Computed values

At the r2SCAN-D4/SMD//B3LYP-D4 level, NH3-assisted hydrolysis of the Si–Ge bond in the SiGe cluster model Si(GeH3)2(OH)-GeH3 in aqueous solution (3 further explicit waters, etchant at 1 mol/L, direct path with no adduct) (remark: this method missed its lab check; the change with temperature is unreliable; ωB97M-V's barriers for Ge and SiGe are far above those from measured etch rates) shows a per-bond log10 TST rate (rate in s⁻¹) for 1 M etchant at T = 80 °C of 4.7.
At the LC-ωPBE-D3(BJ)/SMD//B3LYP-D4 level, cleavage of the Si-C bond in Si(OH)3-CF3 by aqueous F⁻, a cluster model for as-deposited and plasma-treated low-k dielectrics (3 further explicit waters, etchant at 1 mol/L, associative path) (remark: this method missed its lab check; the change with temperature is unreliable) shows a per-bond log10 TST rate (rate in s⁻¹) for 1 M etchant at T = 80 °C of 1.0.
At the PBE0-D3(BJ)/SMD//B3LYP-D4 level, the two-HF pathway for Ga–O cleavage in the Ga(OH)2(H2O)-OGa(OH)2(H2O) model of Ga2O3 in aqueous solution (3 further explicit waters, etchant at 1 mol/L, its parts already together, a path on which the metal first binds the new group) (remark: this method missed its lab check; the change with temperature is unreliable; the metal has fewer neighbors than in many solids, so may react far more easily than its film; the metal may hold too few waters; ωB97M-V's barriers on metals are below measured ones; forms with a further bridge, which can be much lower, were left out) shows a base-10 logarithm of the per-bond Eyring rate in s⁻¹ at 80 °C and a pre-associated etchant concentration of 1 mol L⁻¹ of 6.8.
According to PBE0-D3(BJ)/SMD//B3LYP-D4, aqueous-phase scission of the tungsten–oxygen bond in WO2(OH)-OWO2OH (a molecular model for WO3) by the F⁻ ion (3 further explicit waters, etchant at 1 mol/L, a path on which the metal first binds the new group) (remark: this method missed its lab check; the change with temperature is unreliable; rough, as its top isn't a saddle; the metal has fewer neighbors than in many solids, so may react far more easily than its film; the metal may hold too few waters; ωB97M-V's barriers on metals are below measured ones; forms with a further bridge, which can be much lower, were left out) has a per-bond log10 TST rate (rate in s⁻¹) for 1 M etchant at T = 80 °C of 6.1.
According to r2SCAN-D4/SMD//B3LYP-D4, the aqueous cleavage of the Ge-O bond of GeH(GeH3)2-OH (a cluster model of germanium) by acid hydrolysis with H3O⁺ (3 further explicit waters, etchant at 1 mol/L, associative path) (remark: this method missed its lab check; the change with temperature is unreliable; rough, as its top isn't a saddle) has a per-bond log10 TST rate (rate in s⁻¹) for 1 M etchant at T = 80 °C of 6.8 and a per-bond log10 TST rate (rate in s⁻¹) for 1 M etchant at T = 160 °C of 6.3.
According to PBE0-D3(BJ)/SMD//B3LYP-D4, F⁻-induced Ge–O bond scission of GeH3-OH in water (3 further explicit waters, etchant at 1 mol/L, associative path) (remark: this method missed its lab check; rough, as its top isn't a saddle) has a per-bond log10 TST rate (rate in s⁻¹) for 1 M etchant at T = 25 °C of -2.1.
At the PBE0-D3(BJ)/SMD//B3LYP-D4 level, the aqueous cleavage of the Ge-Ge bond of Ge(OH)F2-GeH3 (a cluster model of germanium) by HF2⁻ (3 further explicit waters, etchant at 1 mol/L, associative path) (remark: this method missed its lab check; the change with temperature is unreliable; B3LYP-D4 and ωB97M-V disagree, so the saddle may be misplaced; ωB97M-V's barriers for Ge and SiGe are far above those from measured etch rates) shows a per-bond log10 TST rate (rate in s⁻¹) for 1 M etchant at T = 80 °C of -9.6.
According to ωB97M-V/C-PCM//B3LYP-D4, the aqueous-phase oxidation of Ge(OH)2F-SiH3 (a cluster representing SiGe) at the Ge-Si bond by the HO2⁻ ion (3 further explicit waters, etchant at 1 mol/L, multistep oxidation) (remark: this method missed its lab check; the change with temperature is unreliable; another path, with a much lower barrier, may be taken instead; ωB97M-V's barriers for Ge and SiGe are far above those from measured etch rates) has a per-bond log10 TST rate (rate in s⁻¹) for 1 M etchant at T = 80 °C of 7.3.
According to LC-ωPBE-D3(BJ)/SMD//B3LYP-D4, the rupture of the Si–N linkage upon H2F3⁻ attack on Si(NHSiH3)(OH)2–NHSiH3 (a molecular model of silicon nitride) in aqueous media (3 further explicit waters, etchant at 1 mol/L, associative path) (remark: this method missed its lab check; the change with temperature is unreliable; ωB97M-V's Si-N barriers are far below those from measured etch rates) has a per-bond log10 TST rate (rate in s⁻¹) for 1 M etchant at T = 80 °C of 2.6.
According to LC-ωPBE-D3(BJ)/SMD//B3LYP-D4, aqueous-phase scission of the silicon–oxygen bond in SiH(GeH3)2-OH (a molecular model for SiGe) by the F⁻ ion (3 further explicit waters, etchant at 1 mol/L, associative path) (remark: this method missed its lab check; the change with temperature is unreliable; rough, as its top isn't a saddle) has a per-bond log10 TST rate (rate in s⁻¹) for 1 M etchant at T = 80 °C of -3.0.
According to r2SCAN-D4/SMD//B3LYP-D4, the SiH(OH)2-H + H2O2 reaction (Si–H oxidation, aqueous) (3 further explicit waters, etchant at 1 mol/L, one-step oxidation) (remark: this method missed its lab check; the change with temperature is unreliable) has a per-bond log10 TST rate (rate in s⁻¹) for 1 M etchant at T = 80 °C of -0.8.
At the r2SCAN-D4/SMD//B3LYP-D4 level, the aqueous oxidation of the Si-Si bond of SiH2-Si on an edge of a ten-atom cage cut from silicon and capped with H, as on a (100) face (a cluster model of silicon) by H2O2 with HCl (3 further explicit waters, etchant at 1 mol/L, its parts already together, one-step oxidation) (remark: this method missed its lab check; the change with temperature is unreliable; another saddle is lower in this method) shows a base-10 logarithm of the per-bond Eyring rate in s⁻¹ at 80 °C and a pre-associated etchant concentration of 1 mol L⁻¹ of -3.8.
At the ωB97M-V/C-PCM//B3LYP-D4 level, oxidation of the Ge-Ge bond of cluster-model germanium, GeH2(GeH3)-GeH3, by H2O2 with added HF in water (3 further explicit waters, etchant at 1 mol/L, its parts already together, one-step oxidation) (remark: this method missed its lab check; B3LYP-D4 and ωB97M-V disagree, so the saddle may be misplaced; probably too high, as this functional overestimates saddles with a long O-O bond; ωB97M-V's barriers for Ge and SiGe are far above those from measured etch rates) shows a base-10 logarithm of the per-bond Eyring rate in s⁻¹ at 25 °C and a pre-associated etchant concentration of 1 mol L⁻¹ of -16.7.
At the r2SCAN-D4/SMD//B3LYP-D4 level, B–O bond cleavage in B(OH)2-OSi(OH)3 (a borosilicate glass cluster model) by H3PO4 in aqueous solution (1 further explicit water, etchant at 1 mol/L, associative path) (remark: this method missed its lab check; the change with temperature is unreliable) shows a per-bond log10 TST rate (rate in s⁻¹) for 1 M etchant at T = 80 °C of 5.3 and a per-bond log10 TST rate (rate in s⁻¹) for 1 M etchant at T = 160 °C of 4.7.
According to ωB97M-V/C-PCM//B3LYP-D4, hydrolysis of the Sn–O bond in the SnO2 cluster model SnF3-OSn(OH)3 by H2O in aqueous solution (3 further explicit waters, in pure water, hydrolysis) (remark: this method missed its lab check; the change with temperature is unreliable; the metal has fewer neighbors than in many solids, so may react far more easily than its film; the metal may hold too few waters; ωB97M-V's barriers on metals are below measured ones; forms with a further bridge, which can be much lower, were left out) has a log10 of the per-bond transition state theory rate in s⁻¹ at 80 °C in pure H2O of 2.4 and a log10 of the per-bond transition state theory rate in s⁻¹ at 160 °C in pure H2O of 4.3.
According to PBE0-D3(BJ)/SMD//B3LYP-D4, the Si–N scission reaction between F⁻ and a water-solvated silicon nitride cluster (SiF3-NHSiH3) (2 further explicit waters, etchant at 1 mol/L, associative path) (remark: this method missed its lab check; the change with temperature is unreliable; ωB97M-V's Si-N barriers are far below those from measured etch rates) has a per-bond log10 TST rate (rate in s⁻¹) for 1 M etchant at T = 80 °C of 5.8.
At the LC-ωPBE-D3(BJ)/SMD//B3LYP-D4 level, the aqueous cleavage of the Si-O bond of Si(CH3)(OH)2-OSi(OH)3 (a cluster model of a low-k organosilicate) by F⁻ with NH4⁺ (3 further explicit waters, etchant at 1 mol/L, its parts already together, associative path) (remark: this method missed its lab check; the change with temperature is unreliable) shows a base-10 logarithm of the per-bond Eyring rate in s⁻¹ at 80 °C and a pre-associated etchant concentration of 1 mol L⁻¹ of 1.2.
At the ωB97M-V/C-PCM//B3LYP-D4 level, Hf(NH2)3-NHHf(NH2)3, a cluster model of N-rich hafnium nitride, undergoing aqueous Hf-N bond cleavage by H3PO4 (3 further explicit waters, etchant at 1 mol/L, a path on which the metal first binds the new group) (remark: this method missed its lab check; the change with temperature is unreliable; the metal has fewer neighbors than in many solids, so may react far more easily than its film; the metal may hold too few waters; ωB97M-V's barriers on metals are below measured ones; forms with a further bridge, which can be much lower, were left out) shows a per-bond log10 TST rate (rate in s⁻¹) for 1 M etchant at T = 80 °C of 0.6 and a per-bond log10 TST rate (rate in s⁻¹) for 1 M etchant at T = 160 °C of 2.7.
At the ωB97M-V/C-PCM//B3LYP-D4 level, the Zn-O cleavage step in wet etching of In, Ga, Zn or Sn oxide (e.g. IGZO or ITO) with aqueous HCl (cluster model Zn(OH)(H2O)2-OSn(OH)3) (3 further explicit waters, etchant at 1 mol/L, its parts already together, a path on which the metal first binds the new group) (remark: this method missed its lab check; the change with temperature is unreliable; the metal has fewer neighbors than in many solids, so may react far more easily than its film; the metal may hold too few waters; ωB97M-V's barriers on metals are below measured ones; forms with a further bridge, which can be much lower, were left out) shows a base-10 logarithm of the per-bond Eyring rate in s⁻¹ at 80 °C and a pre-associated etchant concentration of 1 mol L⁻¹ of 8.4.
According to ωB97M-V/C-PCM//B3LYP-D4, SiH2(GeH3)-H + NH2O⁻ (aqueous Si-H cleavage, SiGe cluster model) (3 further explicit waters, etchant at 1 mol/L, associative path) (remark: this method missed its lab check; the change with temperature is unreliable) has a per-bond log10 TST rate (rate in s⁻¹) for 1 M etchant at T = 80 °C of 1.9.
At the ωB97M-V/C-PCM//B3LYP-D4 level, hydrolysis of the Si–Ge bond in the SiGe cluster model SiH2(GeH3)-GeH3 by H2O in aqueous solution (4 further explicit waters, in pure water, direct path with no adduct) (remark: this method missed its lab check; the change with temperature is unreliable; ωB97M-V's barriers for Ge and SiGe are far above those from measured etch rates) shows a log10 of the per-bond transition state theory rate in s⁻¹ at 80 °C in pure H2O of -8.0 and a log10 of the per-bond transition state theory rate in s⁻¹ at 160 °C in pure H2O of -5.9.
At the LC-ωPBE-D3(BJ)/SMD//B3LYP-D4 level, the breaking of the silicon–germanium bond of SiH3-GeH3, a cluster mimicking SiGe, by the F⁻ anion with the NH4⁺ cation in water (3 further explicit waters, etchant at 1 mol/L, its parts already together, associative path) (remark: this method missed its lab check; the change with temperature is unreliable; ωB97M-V's barriers for Ge and SiGe are far above those from measured etch rates) shows a base-10 logarithm of the per-bond Eyring rate in s⁻¹ at 80 °C and a pre-associated etchant concentration of 1 mol L⁻¹ of -1.9.
At the PBE0-D3(BJ)/SMD//B3LYP-D4 level, the rupture of the Si–N linkage upon OH⁻ attack on SiF3–N(SiH3)2 (a molecular model of silicon nitride) in aqueous media (2 further explicit waters, etchant at 1 mol/L, associative path) (remark: this method missed its lab check; the change with temperature is unreliable; ωB97M-V's Si-N barriers are far below those from measured etch rates) shows a per-bond log10 TST rate (rate in s⁻¹) for 1 M etchant at T = 80 °C of 2.3.
At the PBE0-D3(BJ)/SMD//B3LYP-D4 level, hydrolysis of the Si–O bond in the SiO2 cluster model Si(OH)F2-OSiH3 by H2O in aqueous solution (no further explicit waters, etchant at 1 mol/L, associative path) (remark: this method missed its lab check; the change with temperature is unreliable) shows a log10 of the per-bond transition state theory rate in s⁻¹ at 80 °C in pure H2O of -5.2 and a log10 of the per-bond transition state theory rate in s⁻¹ at 160 °C in pure H2O of -2.8.